Simulation summary

Crystal & Symmetry & Case & Functional & Lattice parameter a [Å] & b [Å] & Unit-cell parameter c [Å] & Calculated density [g/cm3] & Average nearest-neighbour interatomic distance [Å] & Shortest Cu–neighbor distance in the first coordination shell [Å] \\
\hline
Pt2NiAg2Cu7 & Pmmm & -1.2% biaxial strain in the (001) plane & GGA-PBEsol & 3.570 & 3.748 & 11.39 & 12.09 & 2.561 & 2.536 \\